formula; space group; system; functional; density of states N(E) averaged over approximately EF ± 0.2 eV [states/eV per atom]
Ni2Si3; #194; fixed Pt2Si3 cell; AM05; 0.351